When BaSb2Ga2O7 in R32 is calculated with HSE06+BSE, the binding energy of the lowest Q = 0 exciton is 0.855 eV, the spectral position of the lowest-energy bright exciton is 3.690 eV and the refractive index at 589 nm including excitonic effects is 2.047.

When LuClBr2 in C2/m is calculated with HSE06+BSE (remark: doubtful), the binding energy of the lowest Q = 0 exciton is 0.897 eV, the spectral position of the lowest-energy bright exciton is 4.619 eV and the refractive index at 589 nm including excitonic effects is 2.011.

When MoO3-II is calculated with HSE06+BSE, the binding energy of the lowest Q = 0 exciton is 0.582 eV and the refractive index at 589 nm including excitonic effects is 2.500. Experimentally, MoO3 (Pnma) has a refractive index of 2.3.

We ran HSE06+BSE on a free-standing 2D crystal of MoTe2 in P-6m2 (2 layers) and found that its binding energy of the lowest Q = 0 exciton is 0.265 eV and its spectral position of the lowest-energy bright exciton is 1.210 eV.

When MgCN2 in R-3m is calculated with G0W0+BSE, the binding energy of the lowest Q = 0 exciton is 1.297 eV and the refractive index at 589 nm including excitonic effects is 1.797.

When K3ScH2F4 in C2/m is calculated with G0W0+BSE, the binding energy of the lowest Q = 0 exciton is 2.605 eV, the spectral position of the lowest-energy bright exciton is 5.279 eV and the refractive index at 589 nm including excitonic effects is 1.512.

We ran HSE06+BSE on BaCaAl4O8 in Pm and found that its binding energy of the lowest Q = 0 exciton is 0.830 eV, its spectral position of the lowest-energy bright exciton is 5.318 eV, its R at 589 nm is 9.451 % and its optical constant n at 589 nm is 1.888.

We ran HSE06+BSE on beta-Al2TiO5 in Cmcm and found that its binding energy of the lowest Q = 0 exciton is 1.096 eV, its spectral position of the lowest-energy bright exciton is 3.917 eV and its refractive index at 589 nm including excitonic effects is 2.054. In experiments on it, the refractive index is 2.025 (at 589 nm, least principal value).

We ran HSE06+BSE on a (010)-oriented surface of BeZnS2 in Pmc21 (6.3 Å film) and found that its binding energy of the lowest Q = 0 exciton is 0.885 eV and its spectral position of the lowest-energy bright exciton is 3.416 eV.

When K3ScH5F in P1 is calculated with G0W0+BSE, the binding energy of the lowest Q = 0 exciton is 2.106 eV, the spectral position of the lowest-energy bright exciton is 4.583 eV and the refractive index at 589 nm including excitonic effects is 1.672.

When the (100) surface of BeHgS2 in Pmn21 (3.7 Å film) is calculated with HSE06+BSE, the binding energy of the lowest Q = 0 exciton is 1.260 eV and the spectral position of the lowest-energy bright exciton is 2.282 eV.

We ran HSE06+BSE on a free-standing 2D crystal of InSe3 in P1 (1 layer) and found that its binding energy of the lowest Q = 0 exciton is 0.777 eV and its spectral position of the lowest-energy bright exciton is 1.173 eV.

When zircon-type YVO4 is calculated with HSE06+BSE, the binding energy of the lowest Q = 0 exciton is 1.322 eV, the spectral position of the lowest-energy bright exciton is 3.764 eV and the refractive index at 589 nm including excitonic effects is 2.062. When YVO4 (I41/amd) is measured, the refractive index is 1.98 (zircon type, at 589 nm, synthetic).

We ran HSE06+BSE on a free-standing 2D crystal of Mg2SeI2 in P-3m1 (1 layer) and found that its binding energy of the lowest Q = 0 exciton is 0.665 eV and its spectral position of the lowest-energy bright exciton is 3.284 eV.

We ran G0W0+BSE on a free-standing 2D crystal of Ga2SeS in P2/m (1 layer) and found that its binding energy of the lowest Q = 0 exciton is 0.632 eV.

When a sheet of GeSbTe3 in R-3 (1 layer) is calculated with HSE06+BSE, the binding energy of the lowest Q = 0 exciton is 0.353 eV and the spectral position of the lowest-energy bright exciton is 1.428 eV.